| compound | space group | method | ωp [eV] | rms electron group velocity at EF [×10⁵ m/s] | product of electrical resistivity ρ and carrier mean free path λ [×10⁻¹⁶ Ω m²] | ωp,min [eV] | largest principal plasma frequency [eV] | electrical resistivity times electron mean free path (ρ·λ) for transport along the best axis [×10⁻¹⁶ Ω m²] |
|---|---|---|---|---|---|---|---|---|
| orthorhombic NbVCo | Amm2 | r²SCAN | 1.63 | 1.27 | 25.3 | 1.59 | 1.66 | 24.8 |
| tetragonal Rh2CoSn | I4/mmm | r²SCAN | 4.65 | 6.00 | 16.4 | 4.02 | 5.70 | 9.30 |
| monoclinic MnFeAs4 | P2/m | r²SCAN | 1.01 | 2.67 | 143 | 0.43 | 1.52 | 68.2 |
| URh2Ge2 | I4/mmm | r²SCAN | 2.82 | 2.70 | 18.8 | 2.61 | 3.18 | 16.5 |
| monoclinic Fe3Pd6Cu2 | C2/m | r²SCAN | 4.76 | 4.80 | 14.5 | 4.24 | 5.09 | 12.8 |
| orthorhombic Nb3B4 | Immm | r²SCAN | 5.68 | 6.85 | 10.9 | 5.28 | 6.26 | 8.87 |
| ZrIn5 | Cm | r²SCAN | 5.00 | 7.04 | 15.2 | 4.42 | 5.61 | 13.5 |
| hexagonal Zr2Zn2InGa | P-6m2 | r²SCAN | 3.26 | 4.54 | 22.3 | 2.41 | 4.51 | 12.6 |
| HfTiC | C2/m | r²SCAN | 3.11 | 3.16 | 17.0 | 2.40 | 3.55 | 12.8 |
| tetragonal Sc5MgPt4 | P4/mmm | r²SCAN | 5.22 | 6.06 | 11.5 | 3.13 | 6.00 | 8.74 |
| Ti13Co8Al9 | R3m | r²SCAN | 0.75 | 0.91 | 86.5 | 0.74 | 0.77 | 80.4 |
| Sc4MgRh3 | P4/mmm | r²SCAN | 3.86 | 3.71 | 13.1 | 3.70 | 4.16 | 11.7 |
| PdCu2Au9 | P4/mmm | r²SCAN | 7.24 | 10.5 | 10.7 | 7.17 | 7.36 | 10.6 |
| rhombohedral Sc4CuAu2Zn | R-3m | r²SCAN | 4.19 | 4.59 | 13.5 | 4.13 | 4.23 | 13.4 |
| tetragonal Sr2Rh4InAs3 | P-4m2 | r²SCAN | 3.33 | 4.42 | 20.9 | 2.81 | 3.57 | 17.9 |
| monoclinic V2Ga3Al4 | C2/m | r²SCAN | 2.38 | 3.03 | 28.2 | 2.13 | 2.78 | 21.4 |
| Ba2Pt4In3Sb | P-4m2 | r²SCAN | 3.75 | 6.03 | 22.0 | 2.01 | 4.37 | 16.3 |
| tetragonal La2Pd4GaAs3 | P-4m2 | r²SCAN | 4.07 | 5.47 | 17.0 | 3.36 | 4.39 | 14.7 |
| HfZrSi2 | Pmc21 | r²SCAN | 2.80 | 5.05 | 32.8 | 2.76 | 2.83 | 31.3 |
| monoclinic Zr2TiPd4As4 | Pm | r²SCAN | 1.09 | 2.45 | 109 | 0.89 | 1.20 | 87.6 |
| La3Mg2Ni4 | C2/m | r²SCAN | 2.42 | 3.03 | 27.6 | 1.87 | 2.73 | 22.7 |
| Cu2AgZn2Al2 | C2/m | r²SCAN | 7.31 | 10.2 | 10.2 | 6.25 | 7.84 | 8.85 |
| Li5Sr2Ag5 | Pmmm | r²SCAN | 4.54 | 6.92 | 17.4 | 4.07 | 5.26 | 13.6 |
| hexagonal Hf6TiSb2 | P-62m | r²SCAN | 1.08 | 2.00 | 102 | 0.98 | 1.24 | 79.0 |